With HSE06-D3(BJ)//r2SCAN+rVV10, we obtain for the reaction Al* + 3 F* + Al(CH3)3(g) → Al vacancy + AlF2(CH3)(g) + AlF(CH3)2(g) at a top Al atom (originally bonded to 4 F and 2 O) on amorphous AlOF (in a rebuilt form of the surface, 1.39 nm² cell) (remark: r2SCAN+rVV10 missed its lab check on which materials etch; one site of one small amorphous model) a total reaction energy per atom removed of 4.87 eV.
Calculations on the reaction Al* + 3 F* + 2 NMe3(g) → Al vacancy + AlF3(NMe3)2(g) at a top Al atom (originally bonded to 3 O and 3 F) on surface-fluorinated α-Al2O3(0001), 15.3 F nm⁻² (1.37 nm^2 surface supercell) with HSE06-D3(BJ)//r2SCAN+rVV10 (remark: not checked against measurements) yield a total reaction energy per atom removed of 1.67 eV.
Calculations on the reaction Hf* + 4 F* + 4 Hhfac(g) → Hf vacancy + Hf(hfac)4(g) + 4 HF(g) at a top Hf atom (originally bonded to 5 F and 1 O) on amorphous HfO2 with 6.7 F/nm² (1.19 nm^2 surface supercell) with r2SCAN+rVV10 (remark: this method missed its lab check on which materials etch; one patch of a glass that a learned potential made; the surface is metastable, as it has a lower form) yield a total reaction energy per atom removed of 3.59 eV.
With HSE06-D3(BJ)//r2SCAN+rVV10, we obtain for the reaction Sc* + 3 F* + 3 Al(CH3)3(g) → Sc vacancy + Sc(CH3)3(g) + 3 AlF(CH3)2(g) at a top Sc atom (originally bonded to 6 F) on hexacoordinate site on the (100) face of ScF3 (1.62 nm^2 surface supercell) (remark: r2SCAN+rVV10 missed its lab check on which materials etch; includes a rearrangement of the surface; the vacancy's form may be peculiar to r2SCAN+rVV10) a total reaction energy per atom removed of 6.74 eV.
Calculations on the etch reaction ZrF4(s) + 3 Hacac(g) → ZrF(acac)3(g) + 3 HF(g) of crystalline ZrF4 in C2/c with RPBE//r2SCAN+rVV10 (remark: only r2SCAN+rVV10 has a lab check's verdict) yield a total reaction energy per atom removed of 1.44 eV.
With ωB97M-V//r2SCAN+rVV10, we obtain for the reaction Ca* + 2 F* + Sn(acac)2(g) → Ca vacancy + CaF(acac)(g) + SnF(acac)(g) at a top Ca atom (originally bonded to 7 F) on (111)-oriented CaF2 surface (1.52 nm^2 surface supercell) (remark: r2SCAN+rVV10 missed its lab check on which materials etch) a total reaction energy per atom removed of 5.80 eV.
Calculations on the reaction Mg* + 2 F* + HBr(g) → Mg vacancy + MgFBr(g) + HF(g) at a top Mg atom (originally bonded to 5 F) on (110)-oriented MgF2 surface (1.58 nm^2 surface supercell) with RPBE//r2SCAN+rVV10 (remark: r2SCAN+rVV10 missed its lab check on which materials etch) yield a total reaction energy per atom removed of 4.10 eV.
With RPBE//r2SCAN+rVV10, we obtain for the reaction Hf* + 4 F* + 2 Hacac(g) → Hf vacancy + HfF2(acac)2(g) + 2 HF(g) at a top Hf atom (originally bonded to already come out onto the surface, 6.3 Å from its site, and has 6 F) on fluorinated monoclinic HfO2(-111), with 18.3 F per nm² (in a rebuilt form of the surface, 1.31 nm² cell) (remark: r2SCAN+rVV10 missed its lab check on which materials etch; the surface has many rebuilt forms, and lower ones may exist; the surface is metastable, as it has a lower form) a total reaction energy per atom removed of 1.22 eV.
Calculations on the reaction Sn* + 4 F* + PMe3(g) → Sn vacancy + SnF4(PMe3)(g) at a top Sn atom (originally bonded to 6 F) on SnF4(001) (1.65 nm² cell) with r2SCAN+rVV10 (remark: not checked against measurements) yield a total reaction energy per atom removed of 2.97 eV.
With HSE06-D3(BJ)//r2SCAN+rVV10, we obtain for the etch reaction 1/2 Cu2O(s) + Hacac(g) → Cu(acac)(g) + 0.5 H2O(g) of crystalline Cu2O in Pn-3m (remark: only r2SCAN+rVV10 has a lab check's verdict) a total reaction energy per atom removed of 1.90 eV.
Calculations on the reaction Zr* + 4 F* + 2 SiCl4(g) → Zr vacancy + ZrF2Cl2(g) + 2 SiFCl3(g) at a top Zr atom (originally bonded to 6 F) on ZrF4 in the amorphous phase (1.39 nm^2 surface supercell) with HSE06-D3(BJ)//r2SCAN+rVV10 (remark: r2SCAN+rVV10 missed its lab check on which materials etch; one site of one small amorphous model) yield a total reaction energy per atom removed of 2.16 eV.
With rev-vdW-DF2//r2SCAN+rVV10, we obtain for the etch reaction HfF4(s) + pyridine(g) → HfF4(py)(g) (py = pyridine) of crystalline HfF4 in C2/c (remark: only r2SCAN+rVV10 has a lab check's verdict) a total reaction energy per atom removed of 0.92 eV.